DFT results

Q: What does HSE06 hybrid DFT give for ilmenite-type LiAsO3?
A: The net magnetic moment μ is 0.00 μ_B/atom.

Q: What does r2SCAN meta-GGA give for NaY2RuO6 (space group #14)?
A: The site magnetic moment (max.) is 1.59 μ_B, the magnetization is 0.00 T and the FM stabilisation energy against the most favourable competing order is -13 meV per magnetic atom.

Task: estimate the r2SCAN meta-GGA result for CaZrMn4Si4 (space group #123).
Answer: B0 128 GPa

Task: estimate the Boltzmann equation in r2SCAN result for AgZn3InS5 (space group #1).
Answer: off-diagonal share of the lattice thermal conductivity at 300 K from r2SCAN Boltzmann transport 3.92 %, lattice thermal conductivity anisotropy κ_max/κ_min at 300 K (r2SCAN) 1.19, lattice thermal conductivity along the least conductive direction at 300 K (r2SCAN) 3.62 W/m·K, r2SCAN average phonon linewidth-to-frequency ratio at 300 K 1.8 % and directionally averaged lattice thermal conductivity κL at 300 K from the r2SCAN phonon BTE 3.89 W/m·K

Q: What does r2SCAN meta-GGA give for MgTi2N3 (space group #71)?
A: The shear modulus G is 196 GPa and the Young's modulus of elasticity is 466 GPa.

Task: estimate the Eliashberg theory (on r2SCAN's linear response, with PBEsol's spin-orbit correction) result for Ti2WGa (space group #123).
Answer: product λ⟨ω²⟩ of EPC constant and mean square phonon frequency 207 meV² and logarithmic average phonon frequency ω_log in r2SCAN, including any spin-orbit correction 19.4 meV

Task: estimate the r2SCAN+U result for NiGe(BO3)2 (space group #148) (remark: without LO-TO splitting).
Answer: highest optical phonon frequency at Γ 1253 cm^-1

Q: What does PBEsol, with HSE06's band energies give for Cs3Au3As2 (space group #166)?
A: The product of the hole mobility and the 3/2 power of the relative DOS effective mass is 24 cm2/V·s and the μp in the basal plane of a uniaxial (tetragonal, trigonal or hexagonal) crystal is 5 cm2/V·s.

Q: What does r2SCAN+rVV10 give for cubic K2SiH6?
A: The average volume per atom is 12.6 Å^3/atom.

Q: What does r2SCAN meta-GGA give for Nb3AlC2 (space group P63/mmc)?
A: The electrical resistivity due to phonon scattering at 300 K in the direction of highest conductivity, calculated with r²SCAN is 50.24 uOhm cm.

Task: estimate the HSE06 hybrid DFT result for Ga2Al2GeO8 (space group C2/m).
Answer: computed Eg^dir 5.03 eV

Task: estimate the r2SCAN+rVV10 result for CeTh3O8 (space group #166).
Answer: net magnetic moment μ 0.00 μ_B/atom

Q: What does r2SCAN+rVV10 give for CaC2O2N2 (space group R3c)?
A: The computed band-gap energy is 4.18 eV.

Task: estimate the r2SCAN+rVV10 result for Bi3ScS6 (space group #11).
Answer: shear modulus G 25 GPa and Young's modulus of elasticity 64 GPa

Q: What does r2SCAN meta-GGA give for the Sr2LuPt7P3(116) surface (space group #119)?
A: The work function is 4.00 eV.

Task: estimate the r2SCAN+rVV10 result for CdSbSe2Cl (space group Pnma).
Answer: maximum eigenvalue of the hole effective-mass tensor 3.35 m_e, vertical energy spacing from the valence band edge to the next band below 0.20 eV, minimum splitting between the top two valence bands near the VBM 0.00 eV and splitting between the spin-up and spin-down valence band maxima 0.00 eV